According to r2SCAN+rVV10, Mg3SSeTe [P3m1] (+0.5% uniaxial strain along [11-20]) has a harmonic mean of the directional hole effective masses of 0.524 m0. At the WC level, strontium hafnate [R3m] (on the lattice of SrTiO3) (remark: doubtful) shows a harmonic mean of the directional hole effective masses of 0.558 m0. According to rev-vdW-DF2, sodium antimony disulfide [R-3m] (remark: doubtful) has a harmonic mean of the directional hole effective masses of 0.739 m0. At the rev-vdW-DF2 level, InCrBr3 [P2_1/c] (-0.5% biaxial strain in the (001) plane) (remark: doubtful: the gap is so narrow that the bands may be inverted) shows a harmonic mean of the directional hole effective masses of 1.505 m0.